Ga2Ru (space group #70), Pb_Ga defect, substituted fraction x = 1/32
functional: r2SCAN
lattice constant a: 4.760 Å
lattice constant b: 8.243 Å
lattice constant c: 8.714 Å
mean distance from the doped site to its 10 nearest neighbours: 2.785 Å
change in volume per atom: 1.787 %

N2Zr3(11-20) slab (space group #160), 6.4 Å thick film
functional: HSE06
work function: 3.3 eV

Hf3RhCoCuAl3 (space group P-6), neutral Al-on-Hf antisite, 27-atom cell
functional: PBEsol
density of states within about 0.4 eV of the Fermi level: 0.454 states/eV per atom

GdIr2Si2 (space group I4/mmm), Ga substituting for Si, 1 in 10
functional: PBEsol
remark: not the ground state
lattice constant a: 4.059 Å
lattice constant c: 9.975 Å
mean distance from the doped site to its 5 nearest neighbours: 2.477 Å
change in volume per atom: 0.834 %

Ga2Mn5Zn(100) slab (space group #139), 3.8 Å thick film
functional: PBEsol+DMFT
largest lasting moment of a d shell in the paramagnet: 3.370 μB
largest instantaneous moment of a d shell: 3.557 μB

ordered AlP0.75As0.25(11-20) slab (space group #156), 3.9 Å thick film
functional: LDA
electron affinity: 4.0 eV

IScTe (space group #156), two-dimensional structure, layer count 2
functional: r²SCAN-L
remark: doubtful
ionization potential: 4.5 eV

As2La2Pd (space group #194)
functional: N12
density of states within about 0.4 eV of the Fermi level: 0.301 states/eV per atom